First-principles data

low-density amorphous InGaZnO4 (5.24 g/cm³), O atom (bonded to 1 In, 1 Ga and 1 Zn at 1.81 to 2.04 Å), melt-quench model no. 7, without defects
functional: r²SCAN with semicore states
remark: such values missed their lab check; a learned potential made the glass
oxygen-17 quadrupolar coupling C_Q: 5.71 MHz